Simulation summary

## Al2CuMo (space group P4/mmm, no. 123)
GGA-PBEsol results
remark: without LO-TO splitting
maximum zone-center phonon frequency (no LO-TO splitting): 377 cm-1

## AgSSeY (space group P3m1, no. 156), (0001) in-plane biaxial strain of -0.5%
GGA-PBEsol results
remark: without LO-TO splitting
maximum zone-center phonon frequency (no LO-TO splitting): 327 cm-1